| Compound | Symmetry | Functional | Electron DOS mass m_de [m_0] | CB effective density of states at 300 K [cm^-3] | Spacing of the two lowest CBs [eV] | Effective mass of holes [m_0] | Effective hole mass for density of states calculations [m_0] | Valence band effective density of states N_v at 300 K [cm^-3] |
|---|---|---|---|---|---|---|---|---|
| Cs2TlInI4 | P2/m | r²SCAN+rVV10 | 0.51 | 9.2e+18 | 0.54 | 2.5 | 3.3 | 1.5e+20 |